DFT results

Q: What does PBE0 give for CaCdSi2O6 (C2/c, No. 15)?
A: The calculated energy gap is 6.12 eV.

Task: estimate the TPSS result for a 2D sheet of BiSbSTe2 (biaxial in-plane strain ε = +1%).
Answer: calculated energy gap 0.75 eV